{"formula": "AlB2-type Al2Th", "case": "+2.4% uniaxial strain along [0001], other dimensions held", "xc": "MACE-MPA-0 (machine-learned potential)", "total energy per atom referenced to zero strain [meV per atom]": 3.803, "uniaxial stress (tension positive) [GPa]": 2.224}
{"formula": "AlB3N4", "sg": "P-43m", "case": "+4.5% uniaxial strain along [111]", "xc": "SevenNet-0 (machine-learned potential)", "total energy per atom referenced to zero strain [meV per atom]": 22.59, "uniaxial stress (tension positive) [GPa]": 22.29}
{"formula": "Ti5S8", "sg": "C2/m", "case": "+1.2% biaxial strain in the (001) plane", "xc": "SevenNet-0 (machine-learned potential)", "total energy per atom referenced to zero strain [meV per atom]": 1.745, "mean in-plane stress σ_∥ (positive = tensile) [GPa]": 1.244}
{"formula": "trigonal GaIn3Se4", "sg": "P3m1", "case": "+2.4% uniaxial strain along [1-100]", "xc": "PET-OMat-S+D3(BJ) (machine-learned potential)", "total energy per atom referenced to zero strain [meV per atom]": 2.730, "uniaxial stress (tension positive) [GPa]": 1.292}
{"formula": "rhombohedral germanium monosulfide (GeS)", "sg": "R3m", "case": "+2% uniaxial strain along [0001], other dimensions held", "xc": "GGA-PBE", "total energy per atom referenced to zero strain [meV per atom]": 0.845, "uniaxial stress (tension positive) [GPa]": 0.631}
{"formula": "rhombohedral GeSi2N4", "sg": "R3m", "case": "+3% uniaxial strain along [0001]", "xc": "GGA-PBE", "total energy per atom referenced to zero strain [meV per atom]": 15.06, "uniaxial stress (tension positive) [GPa]": 17.48}
{"formula": "tetragonal Zn3Ba2As2O2", "sg": "I4/mmm", "case": "+3% biaxial strain in the (100) plane", "xc": "PET-MAD-S 1.6 (machine-learned potential)", "total energy per atom referenced to zero strain [meV per atom]": 11.81, "mean in-plane stress σ_∥ (positive = tensile) [GPa]": 3.150}
{"formula": "pyrochlore Y2Ge2O7", "sg": "Fd-3m", "case": "+2.4% uniaxial strain along [111], other dimensions held", "xc": "PET-MAD-S 1.6 (machine-learned potential)", "total energy per atom referenced to zero strain [meV per atom]": 6.965, "uniaxial stress (tension positive) [GPa]": 8.143}
{"formula": "Te2V2O9", "sg": "Fdd2", "case": "+2% biaxial strain in the (001) plane", "xc": "GGA-PBE", "total energy per atom referenced to zero strain [meV per atom]": 1.175, "mean in-plane stress σ_∥ (positive = tensile) [GPa]": 0.900}
{"formula": "tetragonal WGeSi", "sg": "I4mm", "case": "-2.4% uniaxial strain along [110]", "xc": "PET-OMat-S (machine-learned potential)", "total energy per atom referenced to zero strain [meV per atom]": 10.66, "uniaxial stress (tension positive) [GPa]": -10.05}
{"formula": "TaNb3Se8", "sg": "P2/m", "case": "+1.5% biaxial strain in the (100) plane, other dimensions held", "xc": "SevenNet-l3i5 (machine-learned potential)", "total energy per atom referenced to zero strain [meV per atom]": 5.194, "mean in-plane stress σ_∥ (positive = tensile) [GPa]": 2.356}
{"formula": "rhombohedral Ni3FeLi2O8", "sg": "R-3m", "case": "+2.25% biaxial strain in the (0001) plane, other dimensions held", "xc": "SevenNet-l3i5 (machine-learned potential)", "total energy per atom referenced to zero strain [meV per atom]": 8.072, "mean in-plane stress σ_∥ (positive = tensile) [GPa]": 5.567}